Task: estimate the r2SCAN+U result for RbFeSi2O6 [C2/c, monoclinic].
Answer: site magnetic moment (max.) 4.04 μ_B, μ_0M_s 0.00 T and magnetic energy difference ΔE = E_other − EFM (lowest-energy other order) -24 meV per magnetic atom

Q: What does r2SCAN give for a (20-1) slab of Tb3CoNi [C2/m, monoclinic]?
A: The surface energy σ is 0.98 J m⁻².

Q: What does diffusion Monte Carlo on cohesion (with LDA's fixed nodes) give for Sr2O(CN2) [R-3m, rhombohedral]?
A: The DMC cohesive energy is 5.51 eV/atom.

Task: estimate the AMSET (on r2SCAN's bands) result for CuGa3P2Se2 [P-4m2, tetragonal].
Answer: μn in the cell 1101.9 cm² V⁻¹ s⁻¹ and hole mobility μp in the solar cell 99.8 cm² V⁻¹ s⁻¹